Simulation summary

LAK on r²SCAN geometries gives a Ga atom (bonded to 4 O; to 5 O without the defect; 3.88 Å from the defect) at interstitial H (charge -1; as H on metal; nearest metals Zn at 1.6 Å, In at 2.1 Å, Ga at 2.3 Å, Ga at 2.9 Å and Ga at 3.0 Å) in a-InGaZnO4 model prepared by cooling at 270 K/ps (remark: such values missed their lab check; a learned potential made the glass; usually not the lowest form at this charge) a ⁷¹Ga QCC (C_Q) of 19.0 MHz.